Crystal; System; Method; Remark; Relative enthalpy at 298 K (vs. separated reactants) [kJ/mol]
intermediate formed when Al(C2H5)3 undergoes gas-phase ligand exchange with BH3 to yield AlH(C2H5)2 and BH2CH2CH3; singlet, with both the old and the new bonds; PW6B95-D3(BJ)//ωB97X-D3(BJ); not checked against measurements; -156.9